Computed values

Compound & Space group & Functional & Result \\
\hline
CsTlAl$_{2}$O$_{4}$ & C2, #5 & GGA-PBEsol & magnetic moment per atom 0.0 Bohr magnetons per atom \\
Rb2LiFeF6 & P4/mmm & HSE & redshift of the HSE06 gap E$_{g}$ upon FM alignment of the moments 0.61 eV; HSE06 energy gap of the FM spin configuration 2.63 eV \\